At the EAM (force field) level, nickel monoaluminide (C2/m) ((010) in-plane biaxial strain of +1%) shows a strain energy of 2.343 meV per atom and an average in-plane stress (tensile positive) of 3.055 GPa.
According to PBEsol, Ti₃C₂Ge (P6₃/mmc) ((0001) in-plane biaxial strain of +1.6%) has a strain energy of 6.696 meV per atom and an average in-plane stress (tensile positive) of 6.368 GPa.